Task: estimate the RPBE at r2SCAN's lattice result for a F–vacancy defect pair (Fᵢ–V_Si) in 4H-silicon carbide (space group P6₃mc, no. 186) (4H polytype, charge -2, Cs symmetry).
Answer: fluorine–carbon bond distance in the defect center 1.435 Å

Task: estimate the r2SCAN+rVV10 result for an F atom (bonded to C; one of 2 alike) of intact adsorbed CF2 on bare AlN(10-10) (coverage 1.08 per nm²) (remark: at best metastable, as a reacted form is lower).
Answer: bond length d(F-C) 1.39 Å and vertical distance above the highest heavy atom of the adsorbate-free surface 2.0 Å